- Sb2SeTe2, neutral antimony vacancy (next to 2 Se and 4 Te) in a sheet, 20-site supercell: r2SCAN (remark: doubtful) vacuum work function 5.06 eV
- MnFeSn4 [I422], (100) surface, 9.7 Å film: PBEsol vacuum work function 4.36 eV
- Ti8C2N3 [C2/m], (110) surface, 15.3 Å film: HSE06 vacuum work function 3.25 eV
- cubic Y6In2C(111) surface [Fm-3m, cubic], film thickness 22.4 Å: r2SCAN+D3(BJ)-ATM+SOC vacuum work function 3.63 eV
- tetragonal Rh4CoNi4(110) surface [I4/mmm, tetragonal], film thickness 10.8 Å: PBEsol vacuum work function 5.11 eV
- YScCu [P4/nmm], (100) surface, 11.1 Å film: LDA vacuum work function 3.19 eV
- tetragonal Cu2SiSe4(101) surface [I-42m, tetragonal], film thickness 4.7 Å: r2SCAN+SOC vacuum work function 5.83 eV
- monoclinic Hf2CoSi2(010) surface [C2/m, monoclinic], film thickness 5.8 Å: r2SCAN vacuum work function 4.27 eV
- monoclinic Zr2Ta2WC5(100) surface [C2/m, monoclinic], film thickness 9.2 Å: PBEsol vacuum work function 4.29 eV
- rhombohedral RuCuZn2(11-20) surface [R-3m, rhombohedral], film thickness 13.4 Å: PBEsol vacuum work function 4.23 eV
- LaRh2B2N [I4/mmm], (100) surface, 5.8 Å film: r2SCAN vacuum work function 3.83 eV
- Hf4VC5, film with its surfaces parallel to the (001) planes, t_film ≈ 11 Å, surface ∥ parent {100}_cubic, outermost C → Ge: mBEEF vacuum work function 4.39 eV
- hexagonal SrZn2(11-20) surface [P63/mmc, hexagonal], film thickness 8.7 Å: GAM vacuum work function 3.09 eV
- tetragonal Hf2TiNi(110) surface [P4/mmm, tetragonal], film thickness 11.0 Å: SG4 vacuum work function 3.78 eV
- hexagonal Mg2NiSi(11-20) surface [P63/mmc, hexagonal], film thickness 4.1 Å: LDA vacuum work function 3.83 eV
- IrCoCuAl, (110) film, about 8 Å thick: SCAN+rVV10 vacuum work function 4.92 eV
- SbSe2, freestanding sheet: r2SCAN vacuum work function 5.45 eV
- tetragonal TaNb2Mo3(110) surface [P4/mmm, tetragonal], film thickness 4.5 Å: r2SCAN+SOC vacuum work function 4.49 eV
- trigonal ordered Hf1.5Ti0.5BiP(11-20) surface [P3m1, trigonal], film thickness 3.8 Å: PBEsol vacuum work function 4.47 eV
- tetragonal Ba2AgO4(001) surface [I4/mmm, tetragonal], film thickness 6.4 Å: PBEsol vacuum work function 3.61 eV
- Mg3Y3PdCu2 [P-62m], (10-10) surface, 6.4 Å film: v2-sregTM vacuum work function 3.11 eV
- Sc2Pd4ZnIn [R-3m], (10-10) surface, 6.5 Å film: r2SCAN+rVV10 vacuum work function 3.81 eV
- tetragonal Au3Cu2(110) surface [I4/mmm, tetragonal], film thickness 8.0 Å: WC vacuum work function 4.85 eV
- Ca2Ni2Ga3 [C2/m], (100) surface, 13.4 Å film: PBEsol vacuum work function 3.25 eV